With PBEsol, we obtain for wurtzite Al0.67Sc0.33N with substitutional Hf (8.33% of cations) and substitutional C (8.33% of anions) (stress-free, single Al28Sc16Hf4C4N44 special quasirandom structure, collective polarization reversal through the hexagonal-BN-like intermediate) (remark: the same calculation in r2SCAN+rVV10 missed its lab check; real films switch at far lower fields) an intrinsic coercive field from the path's steepest slope (forward) of 6.5 MV/cm and an intrinsic coercive field from the path's steepest slope (backward) of 4.8 MV/cm.
With ωB97M-V/SMD//B3LYP-D4, we obtain for Si–O bond cleavage in Si(OSiH3)(OH)2-OSiH3 (a cluster model of SiO2) by H3PO4 in aqueous solution (2 extra explicit H2O, [etchant] = 1 M, associative pathway) (remark: this method missed its lab check) a Gibbs energy barrier at 25 °C (largest rise from the reactants or any minimum reached first) of 67.4 kJ/mol, a log10 of the Eyring rate per bond in s⁻¹ (25 °C, 1 mol/L of etchant) of 1.0 and a log10 of the second-order Eyring rate constant per bond in L mol⁻¹ s⁻¹ (25 °C, dilute limit) of 1.0.
With DD-PBE0 on HSE06 geometries, we obtain for the germanium-calcium pair (Ge_Ga–Ca_Ga) in hexagonal GaN (defect charge +1, electron spin 1/2, point symmetry ~C1) a net spin on all the Ca atoms of 0.04 electrons, a net spin on all the Ga atoms of -0.02 electrons, a net spin on all the Ge atoms of 0.00 electrons and a net spin on all the N atoms of 0.98 electrons.
Calculations on a Ga atom (neighbours O at 1.83, 1.85 and 1.87 Å; H at 1.52 Å; nearest metal Ga at 2.83 Å; 1.52 Å from the defect) at an O vacancy holding two H (charge 0; as two H on metals; the missing O was bonded to 3 Ga; nearest metals Ga at 1.9 Å, Ga at 1.9 Å, Ga at 2.1 Å, Ga at 3.1 Å and Ga at 3.6 Å) in In-Ga-O in the amorphous phase (In:Ga at. ratio 1:5) with r2SCAN ΔSCF (remark: not checked against measurements; a learned potential made the glass) yield a core-level Ga 2p binding-energy shift (relative to its element's mean in the defect-free film) of -0.47 eV.
Calculations on a chlorine atom occupying an oxygen lattice site in alpha-Ga2O3 in R-3c, #167 (q = +1, defect density 1×10²⁰ cm⁻³, without phonon-carrier scattering, orientational average) with r2SCAN + T-matrix and Boltzmann transport (remark: this method missed its lab check on dopants that give free carriers; the defect's scattering is probably a little low) yield a lattice thermal conductivity at 300 K (with only the defect's force-constant change) of 14.9 W/(m K).
Calculations on the gas-phase reaction Ni(OAc)2 → Ni(OAc) + OAc with a collision-limit estimate on ωB97M-V//PBE0-D3(BJ) (remark: not checked against measurements; a ground state's spin is unsure) yield a log10 of an upper bound on the high-pressure rate constant in s⁻¹ (200 °C) of -26.6, a log10 of an upper bound on the high-pressure rate constant in s⁻¹ (300 °C) of -18.7 and a log10 of an upper bound on the high-pressure rate constant in s⁻¹ (400 °C) of -13.1.
Calculations on InGaZnO4 (R3m) with [W_Zn] = 7.7×10²⁰ cm⁻³ (6.25% of all Zn sites) (layered crystal, Ga and Zn never sharing a layer, neutral dopant supercell, cell not relaxed after doping (undoped r2SCAN lattice), 3m site, no spin-orbit) with TASK on r2SCAN geometries (remark: the same calculation in HSE06 missed its lab check) yield a calculated change in the band gap (undoped host with as many electrons in jellium) of -0.039 eV, a rise of the absorption edge (undoped host with as many electrons in jellium) of 1.337 eV, an optical effective mass (undoped host with as many electrons in jellium) of 0.503 m_e and a unscreened plasma energy (undoped host with as many electrons in jellium) of 2.05 eV.
With RPBE//rev-vdW-DF2, we obtain for the reaction (CH3)3CNH2* → CH3C(CH2)(CH3)NH2* + H* on Ru(0001) precovered with 2.9 PF3 per nm² (1.02 nm² cell) (remark: any barrier to entering the layer is left out) an energy of the transition state relative to the gas-phase reactant of 0.79 eV.